Computed values

HSE06 run on CeAgSi2 (space group Cmcm), (001) surface, 4.1 Å film finished: N(E) within ~0.2 eV of E_F = 0.354 states/eV per atom, electron spin polarization in an energy window around E_F = 1.75 %, maximum spin magnetic moment on a single atom = 0.973 μ_B
r2SCAN+D3(BJ)+SOC run on Mg6Ga5Al (space group #71), (001) facet, film thickness 6.4 Å (remark: doubtful) finished: N(E) within ~0.2 eV of E_F = 0.313 states/eV per atom
AM05 run on Ca3Pt2Au (space group #65), (100) facet, film thickness 4.9 Å finished: N(E) within ~0.2 eV of E_F = 0.218 states/eV per atom
r2SCAN run on Sn2MnTe4 (space group C2/m), (100) surface, 6.8 Å film finished: N(E) within ~0.2 eV of E_F = 0.390 states/eV per atom, electron spin polarization in an energy window around E_F = 31.79 %, maximum spin magnetic moment on a single atom = 3.946 μ_B
HSE06 run on MgMnSi (space group #129), (100) facet, film thickness 5.7 Å finished: N(E) within ~0.2 eV of E_F = 0.299 states/eV per atom, electron spin polarization in an energy window around E_F = 14.36 %
HSE06 run on Ta2NbMo3 (space group #123), (110) facet, film thickness 6.8 Å (remark: doubtful) finished: N(E) within ~0.2 eV of E_F = 0.866 states/eV per atom
r2SCAN run on WIrRh (space group #11) finished: N(E) within ~0.2 eV of E_F = 0.638 states/eV per atom
HSE06 run on ZrNb2Mo (space group #123), (110) facet, film thickness 9.1 Å finished: N(E) within ~0.2 eV of E_F = 0.682 states/eV per atom
HISS+SOC run on HfTiMoNi (space group #99), (110) facet, film thickness 6.7 Å finished: N(E) within ~0.2 eV of E_F = 0.619 states/eV per atom
r2SCAN run on Ti4CoSn (space group #124), (101) facet, film thickness 8.0 Å finished: N(E) within ~0.2 eV of E_F = 1.108 states/eV per atom
mBEEF run on Ta3Mo5 (space group #139) finished: N(E) within ~0.2 eV of E_F = 0.521 states/eV per atom
HISS run on manganese aluminum (MnAl) (space group #123), (101) facet, film thickness 12.8 Å finished: N(E) within ~0.2 eV of E_F = 0.292 states/eV per atom, electron spin polarization in an energy window around E_F = -13.49 %, maximum spin magnetic moment on a single atom = 4.045 μ_B
HLE17 run on WRh3 (space group #59) finished: N(E) within ~0.2 eV of E_F = 0.901 states/eV per atom
r2SCAN+SOC run on Sc6Au5Ag (space group #65), (010) facet, film thickness 14.3 Å finished: N(E) within ~0.2 eV of E_F = 0.801 states/eV per atom
TM run on BaZnGa (space group P63/mmc) finished: N(E) within ~0.2 eV of E_F = 0.854 states/eV per atom
PBEsol run on Sc5Bi (space group #65), (100) facet, film thickness 4.5 Å finished: N(E) within ~0.2 eV of E_F = 2.142 states/eV per atom
LDA run on Ag5Al, (10-10) film, film thickness ca. 9 Å, Miller–Bravais indices {11-20} in the underlying hexagonal lattice (remark: doubtful) finished: N(E) within ~0.2 eV of E_F = 0.382 states/eV per atom
HISS run on Au2Cu, (001) film, ~11 Å thick (remark: doubtful) finished: N(E) within ~0.2 eV of E_F = 0.245 states/eV per atom
PBEsol run on Hf2CSe (space group P63/mmc), (11-20) surface, 5.1 Å film (remark: doubtful) finished: N(E) within ~0.2 eV of E_F = 0.659 states/eV per atom
r2SCAN+SOC run on TaW4Mo4 (space group #139), (100) facet, film thickness 18.9 Å finished: N(E) within ~0.2 eV of E_F = 0.647 states/eV per atom
PBEsol run on MnNiCu2 (space group #139), (100) facet, film thickness 3.5 Å finished: N(E) within ~0.2 eV of E_F = 0.592 states/eV per atom, electron spin polarization in an energy window around E_F = -40.57 %, maximum spin magnetic moment on a single atom = 3.827 μ_B
PBEsol run on VCo4Ga3 (space group #139), (100) facet, film thickness 10.0 Å finished: N(E) within ~0.2 eV of E_F = 0.729 states/eV per atom, electron spin polarization in an energy window around E_F = 5.13 %, maximum spin magnetic moment on a single atom = 0.199 μ_B
HISS run on Ti5In2Sn (space group I4/mmm), (100) surface, 4.1 Å film finished: N(E) within ~0.2 eV of E_F = 0.594 states/eV per atom
r2SCAN+rVV10 run on LaYAl2 (space group P4/mmm), (110) surface, 10.3 Å film finished: N(E) within ~0.2 eV of E_F = 0.552 states/eV per atom